First-principles data

reaction Rh(hfac)* → Rh(CF3C(O)CC(CF3)O)* + H* on Rh(111), hfac: hexafluoroacetylacetonate; rev-vdW-DF2 (remark: this method missed its lab check); activation energy (Ea) relative to the adsorbed reactant state: 1.01 eV
reaction PO* → O* + P* on Si-terminated C54-TiSi2(111); RPBE//rev-vdW-DF2; activation energy (Ea) relative to the adsorbed reactant state: 0.17 eV
the reaction RuO3* → RuO2* + O* on Ru(0001); r²SCAN+rVV10//rev-vdW-DF2 (remark: the same calculation in rev-vdW-DF2 missed its lab check; the saddle has no imaginary mode on a rigid slab); activation energy (Ea) relative to the adsorbed reactant state: 0.37 eV; transition-state energy relative to the gas-phase reactant: -5.23 eV
splitting of cyclo[CH(SiI2)CHCHCHCH]* into cyclopentadienyl* and SiI2* on CsCl-type RuSi(110) with mixed Ru/Si termination; RPBE//rev-vdW-DF2; activation energy (Ea) relative to the adsorbed reactant state: 0.78 eV
reaction cyclo[CCCHCHCHCH]* → CHCHCHCCCH* on Si-terminated hexagonal MoSi2(10-11); RPBE//rev-vdW-DF2; activation energy (Ea) relative to the adsorbed reactant state: 1.73 eV
the reaction Co(acac)2* → Co(CH3C(O)CHC(CH2)O)(acac)* + H* on Co(0001), acac: acetylacetonate; r²SCAN+rVV10//rev-vdW-DF2 (remark: the same calculation in rev-vdW-DF2 missed its lab check; its magnetic state may differ from rev-vdW-DF2's; may be bound too weakly, as this method favours another spin; it probably has a faster way to split); activation energy (Ea) relative to the adsorbed reactant state: 0.38 eV; transition-state energy relative to the gas-phase reactant: -2.25 eV
reaction Al(N(CH3)2)(Cp)* → Al(Cp)* + N(CH3)2* on Al-terminated RuAl(100); optB88-vdW//rev-vdW-DF2 (remark: the same calculation in rev-vdW-DF2 missed its lab check); activation energy (Ea) relative to the adsorbed reactant state: 1.01 eV
MoO(OH)F2(a) → MoOF2(a) + OH(a) on the molybdenum (110) surface; rev-vdW-DF2 (remark: this method missed its lab check; the saddle has no imaginary mode on a rigid slab); activation energy (Ea) relative to the adsorbed reactant state: 0.43 eV
the reaction Ni(CO)2* → Ni(CO)* + CO* on Al/Ni-terminated NiAl(110); r²SCAN+rVV10//rev-vdW-DF2 (remark: the same calculation in rev-vdW-DF2 missed its lab check); activation energy (Ea) relative to the adsorbed reactant state: 0.55 eV
the reaction SiH2Cl* → SiHCl* + H* on Co/Si-terminated CoSi2(110); r²SCAN+rVV10//rev-vdW-DF2 (remark: the same calculation in rev-vdW-DF2 missed its lab check); activation energy (Ea) relative to the adsorbed reactant state: 0.17 eV
SiIN(CH3)2(ads) → SiN(CH3)2(ads) + I(ads) on TiSi(210) (Si termination, b < c < a setting); rev-vdW-DF2 (remark: this method missed its lab check); activation energy (Ea) relative to the adsorbed reactant state: 0.03 eV
H dissociation step SiH3N(C(CH3)(NCH(CH3)2))(CH(CH3)2)(ad) → SiH2N(C(CH3)(NCH(CH3)2))(CH(CH3)2)(ad) + H(ad) on the Co/Si-terminated CoSi(100) slab; optB88-vdW//rev-vdW-DF2 (remark: the same calculation in rev-vdW-DF2 missed its lab check; it probably has a faster way to split); activation energy (Ea) relative to the adsorbed reactant state: 0.50 eV; transition-state energy relative to the gas-phase reactant: -2.01 eV
Ta(CH3O)(NH3)* dissociation into Ta(NH3)* + CH3O* on the nitrogen-terminated (10-11) surface of ε-TaN; r²SCAN+rVV10//rev-vdW-DF2 (remark: the same calculation in rev-vdW-DF2 missed its lab check); activation energy (Ea) relative to the adsorbed reactant state: 1.07 eV
reaction Al(CH3CH(CH3)O)(N(CH3)2)* → Al(N(CH3)2)* + CH3CH(CH3)O* on Al-terminated Al3Ti(110); optB88-vdW//rev-vdW-DF2 (remark: the same calculation in rev-vdW-DF2 missed its lab check); activation energy (Ea) relative to the adsorbed reactant state: 1.00 eV
C–H bond scission in adsorbed ethylcyclopentadienyl to give cyclo[C(CHCH3)CHCHCHCH]* + H* on Ir(111); RPBE//rev-vdW-DF2; activation energy (Ea) relative to the adsorbed reactant state: 0.56 eV
elementary step SiClCH3* → SiCH3* + Cl* on the Si-terminated (011) surface of IrSi (axes b < a < c); r²SCAN+rVV10//rev-vdW-DF2 (remark: the same calculation in rev-vdW-DF2 missed its lab check); activation energy (Ea) relative to the adsorbed reactant state: 0.28 eV